Q: What does r²SCAN give for a neutral aluminum monovacancy (V_Al) in CaPtAl (space group Pnma)?
A: The change of the net moment by a vacancy is 0.00 μB.

Task: estimate the r²SCAN result for Y₃Au₃Bi₄ (space group I4̄3d).
Answer: formation energy -0.75 eV per atom